As2Te3, sheet by PBEsol => lattice constant a 3.984 Å, lattice constant b 9.943 Å, mean distance to the nearest neighbour 2.716 Å, height between the outermost atoms 6.018 Å, shortest distance from Te to its first shell of neighbours 2.639 Å, longest distance from Te to its first shell of neighbours 3.191 Å